Calculated properties

According to DFT-HSE06, tetragonal Ni7Pd9 [No. 139] (remark: doubtful: the run may have ended in a false, metastable or unconverged electronic or spin state) has a density of states within about 0.4 eV of the Fermi level of 0.365 states/eV per atom, a spin polarisation near the Fermi level of -8.67 % and a largest spin moment on one atom of 1.549 μB.

At the rVV10 level, orthorhombic C5H7Br2N5 [No. 62] shows a formation energy of -0.25 eV per atom.

According to HSE06@PBE, CaPbSn2O6 [Pmm2] (at 3 GPa) has a calculated smallest direct gap of 4.314 eV.

At the SevenNet-l3i5 (machine-learned potential) level, RhFeBi2O8 [Cmmm] shows a volume of 12.9 Å³ per atom.

According to r²SCAN+D3(BJ), monoclinic C8H20Cl4Se2Sn [No. 14] (under 2 GPa) has a hole mass (harmonic mean over directions) of 2.478 m_e.

According to MACE-MPA-0 (machine-learned potential), triclinic O12SSe4Ti [No. 2] has a shear modulus (Hill average) of 20.91 GPa, a Young's modulus (Hill average) of 52.64 GPa, a Poisson's ratio (Hill average) of 0.258, a longitudinal speed of sound in a polycrystal of 4.161 km/s, a transverse speed of sound in a polycrystal of 2.375 km/s and an elastic Debye temperature of 321.3 K.

At the DFT-r2SCAN level, orthorhombic AgCu3Sr4 [No. 25] shows a formation energy of -0.10 eV per atom.

At the DFT-HSE06 level, Hf2Nb2WC5 [R3m] shows a formation energy of -0.67 eV per atom.

At the DFT-r2SCAN level, orthorhombic Al2C2Ta [No. 71] (under 1.5 GPa) shows a longest distance from Ta to its first shell of neighbours of 2.179 Å and a change in volume of -0.764 %.

According to DFT-r2SCAN, monoclinic AsAuSe [No. 11] has a formation energy of 0.03 eV per atom.

According to DFT-r2SCAN, ScAgZn6 [Amm2] has a density of 7.224 g/cm³, a mean distance to the nearest neighbour of 2.744 Å, a lattice constant a of 7.756 Å, a lattice constant b of 5.723 Å and a lattice constant c of 16.94 Å.

According to EAM (force field), orthorhombic Au3Zr [No. 59] (-1.5% (010) biaxial strain) (remark: doubtful: it relaxed to a cell whose proportions differ from the given one's by over 8%) has an energy relative to the unstrained cell of 3.205 meV/atom and a mean in-plane stress, positive in tension of -1.673 GPa.

According to DFT (LDA), CrIr3 [Pm-3m] (+1.5% uniaxial strain along [111]) has a density of states within about 0.2 eV of the Fermi level of 0.743 states/eV per atom, a mean Fermi velocity of 5.559 10⁵ m/s, a spin polarisation near the Fermi level of 35.04 %, a largest spin moment on one atom of 1.356 μB, an energy relative to the unstrained cell of 6.403 meV/atom and a uniaxial stress, positive in tension of 10.21 GPa.

According to DFT-r2SCAN, cubic O7Ru2Y2 [No. 227] (under uniaxial strain of -1% in the [001] direction) has a volume of 11.9 Å³ per atom.

At the MACE-MPA-0 (machine-learned potential) level, tetragonal Au6InPt [No. 139] shows a lowest optical phonon at the zone centre (negative if imaginary) of 42.65 cm⁻¹.

At the DFT-PBEsol level, BiGa2AlN4 [Aem2] (remark: doubtful: it relaxed to a cell whose proportions differ from the given one's by over 8%) shows a mean electron effective mass of 0.51 electron masses.